{"formula": "trigonal Al3In3SbP2As3", "sg": "P31m, #157", "xc": "SevenNet-0 (machine-learned potential)", "formation energy from the elements [eV/atom]": -0.32}
{"formula": "BiSi2NbO8", "sg": "I-4m2", "xc": "PBE", "formation energy from the elements [eV/atom]": -2.29}
{"formula": "InGaSe2", "sg": "P63mc", "xc": "PBE+D3(BJ)", "formation energy from the elements [eV/atom]": -0.49}
{"formula": "Cd2PI", "sg": "P3m1", "xc": "PBEsol+D3", "remark": "doubtful: it includes the strain energy of another functional's geometry", "formation energy from the elements [eV/atom]": -0.27}
{"formula": "rhombohedral Zn2Cd2SeTe3", "sg": "R3m, #160", "xc": "PBE", "formation energy from the elements [eV/atom]": -0.49}
{"formula": "monoclinic Rb5Cs3O4", "sg": "Cm, #8", "xc": "LDA", "formation energy from the elements [eV/atom]": -1.13}
{"formula": "trigonal MnCdTe2", "sg": "P3m1, #156", "xc": "MACE-MPA-0 (machine-learned potential)", "remark": "not the ground state", "formation energy from the elements [eV/atom]": -0.32}
{"formula": "orthorhombic Sn3MoO8", "sg": "Cmmm, #65", "xc": "PBEsol", "formation energy from the elements [eV/atom]": -1.73}
{"formula": "orthorhombic IrSbS", "sg": "Pmn2_1, #31", "xc": "LAK", "remark": "doubtful: it includes the strain energy of another functional's geometry", "formation energy from the elements [eV/atom]": -0.52}
{"formula": "trigonal VS2", "sg": "P-3m1, #164", "xc": "PBE", "remark": "doubtful: it includes the strain energy of another functional's geometry", "formation energy from the elements [eV/atom]": -0.85}
{"formula": "orthorhombic SnSi5", "sg": "Imm2, #44", "xc": "LDA", "remark": "doubtful: it includes the strain energy of another functional's geometry", "formation energy from the elements [eV/atom]": 0.07}
{"formula": "Ta2NbC3", "sg": "Immm", "xc": "PBEsol", "formation energy from the elements [eV/atom]": -0.67}
{"formula": "orthorhombic InNi2ZrMg", "sg": "Cmmm, #65", "xc": "PBEsol", "formation energy from the elements [eV/atom]": -0.32}
{"formula": "hexagonal Sc3YB8", "sg": "P6/mmm, #191", "xc": "PBEsol", "formation energy from the elements [eV/atom]": -0.80}
{"formula": "tetragonal VTiO4", "sg": "P-42_1m, #113", "xc": "WC", "remark": "doubtful: it includes the strain energy of another functional's geometry", "formation energy from the elements [eV/atom]": -2.87}
{"formula": "cubic LiNa3H4", "sg": "Pm-3m, #221", "xc": "r²SCAN+D3(BJ)-ATM", "formation energy from the elements [eV/atom]": -0.32}
{"formula": "orthorhombic Mg6SiSnGe", "sg": "Imm2, #44", "xc": "PBEsol", "remark": "doubtful: it includes the strain energy of another functional's geometry", "formation energy from the elements [eV/atom]": -0.20}
{"formula": "Ta3CN2", "sg": "Ama2", "xc": "PBEsol", "formation energy from the elements [eV/atom]": -1.02}
{"formula": "orthorhombic Zn2ThLa3", "sg": "Fmm2, #42", "xc": "r2SCAN", "formation energy from the elements [eV/atom]": -0.16}
{"formula": "monoclinic MnCdCl4", "sg": "C2/m, #12", "case": "two-dimensional (2D) nanosheet, 1L", "xc": "rev-vdW-DF2", "formation energy from the elements [eV/atom]": -1.14}
{"formula": "monoclinic AlCo8Ta3", "sg": "C2/m, #12", "xc": "PBEsol", "formation energy from the elements [eV/atom]": -0.31}
{"formula": "orthorhombic tridymite (SiO2)", "sg": "C222_1, #20", "xc": "PBE", "formation energy from the elements [eV/atom]": -2.81, "observed": "SiO2 (α-quartz): formation enthalpy = -910.7 kJ/mol (298 K, assessed for consistency with phase equilibria)"}
{"formula": "rhombohedral GaInP2", "sg": "R-3m, #166", "xc": "PBE", "formation energy from the elements [eV/atom]": 0.00}
{"formula": "AlInB4N6", "sg": "Cm", "xc": "PET-MAD-S 1.6 (machine-learned potential)", "formation energy from the elements [eV/atom]": -0.75}
{"formula": "BaSrTi2O6", "sg": "I4mm", "xc": "SevenNet-0+D3(BJ) (machine-learned potential)", "formation energy from the elements [eV/atom]": -3.24}
{"formula": "thortveitite-type Y2Si2O7", "xc": "WC", "remark": "doubtful: it includes the strain energy of another functional's geometry", "formation energy from the elements [eV/atom]": -3.31}
{"formula": "Mg4Si3GeN8", "sg": "P1", "xc": "PBEsol", "remark": "doubtful: it includes the strain energy of another functional's geometry", "formation energy from the elements [eV/atom]": -1.15}
{"formula": "monoclinic AlScN2", "sg": "C2/m, #12", "xc": "MACE-MPA-0+D3(BJ) (machine-learned potential)", "formation energy from the elements [eV/atom]": -1.65}
{"formula": "monoclinic NiRuSi4", "sg": "C2/m, #12", "xc": "MACE-MPA-0 (machine-learned potential)", "formation energy from the elements [eV/atom]": -0.39}
{"formula": "tetragonal HfGeO4", "sg": "I4_1/a, #88", "xc": "revPBE", "formation energy from the elements [eV/atom]": -2.46}
{"formula": "cubic PbSn3Cs4F12", "sg": "Im-3m, #229", "xc": "SevenNet-0 (machine-learned potential)", "formation energy from the elements [eV/atom]": -2.47}
{"formula": "rocksalt SrO", "sg": "Fm-3m, #225", "xc": "PBEsol", "remark": "doubtful: it includes the strain energy of another functional's geometry", "formation energy from the elements [eV/atom]": -2.80, "observed": "formation enthalpy = -140.5 kcal/mol (298 K)"}